Simulation summary

Task: estimate the r2SCAN with HSE06 band edges result for Si_S in HP2-silicon disulfide in P21/c, #14 (site 4e, (x, y, z) = (0.41, 0.14, 0.58), μ limit with the lowest defect E_form).
Answer: E_form at the VBM (q = +2) 0.12 eV, E_form at the VBM (q = +1) 1.03 eV, E_form at the VBM (q = 0) 2.32 eV, E_form at the VBM (q = -1) 5.05 eV and E_form at the VBM (q = -2) 9.08 eV